With r²SCAN+rVV10, we obtain for SrCa$_2$LaTe$_4$ (#10) an elastic tensor component C$_{44}$ of 38.2 GPa, an elastic tensor component C$_{55}$ of 37.2 GPa, an elastic tensor component C$_{66}$ of 27.9 GPa, an elastic tensor component C$_{15}$ of -14.1 GPa, an elastic tensor component C$_{25}$ of 15.0 GPa and an elastic tensor component C$_{35}$ of -0.1 GPa.